{"formula": "Ca₂HfPt₄Ge₃", "sg": "#115", "xc": "r²SCAN", "mean Bader basin volume (Ca) [Å³]": 13.3, "mean Bader basin volume (Hf) [Å³]": 14.4, "mean Bader basin volume (Pt) [Å³]": 24.7, "mean Bader basin volume (Ge) [Å³]": 17.3}
{"formula": "TlAuBr₂Cl₂", "sg": "#15", "xc": "r2SCAN+rVV10", "mean Bader basin volume (Tl) [Å³]": 30.7, "mean Bader basin volume (Au) [Å³]": 21.1, "mean Bader basin volume (Br) [Å³]": 32.3, "mean Bader basin volume (Cl) [Å³]": 27.6}
{"formula": "ZrZn5", "sg": "P6/mmm", "xc": "r²SCAN", "mean Bader basin volume (Zr) [Å³]": 17.0, "mean Bader basin volume (Zn) [Å³]": 15.0}
{"formula": "RbTlI2", "sg": "P4/mmm", "xc": "r2SCAN+rVV10", "mean Bader basin volume (Rb) [Å³]": 27.6, "mean Bader basin volume (Tl) [Å³]": 33.1, "mean Bader basin volume (I) [Å³]": 47.3}
{"formula": "Ta2Mn3Al", "sg": "P63/mmc", "xc": "r²SCAN", "mean Bader basin volume (Ta) [Å³]": 16.6, "mean Bader basin volume (Mn) [Å³]": 14.5, "mean Bader basin volume (Al) [Å³]": 9.2}
{"formula": "BaV₂O₅", "sg": "#59", "xc": "r2SCAN+U", "mean Bader basin volume (Ba) [Å³]": 23.6, "mean Bader basin volume (V) [Å³]": 8.0, "mean Bader basin volume (O) [Å³]": 15.3}
{"formula": "KBe₂AlF₈", "sg": "#166", "xc": "r²SCAN", "mean Bader basin volume (K) [Å³]": 23.6, "mean Bader basin volume (Be) [Å³]": 1.3, "mean Bader basin volume (Al) [Å³]": 3.0, "mean Bader basin volume (F) [Å³]": 16.2}
{"formula": "HfTiIr₂As₂", "sg": "#6", "xc": "r²SCAN", "mean Bader basin volume (Hf) [Å³]": 13.5, "mean Bader basin volume (Ti) [Å³]": 10.3, "mean Bader basin volume (Ir) [Å³]": 22.5, "mean Bader basin volume (As) [Å³]": 19.7}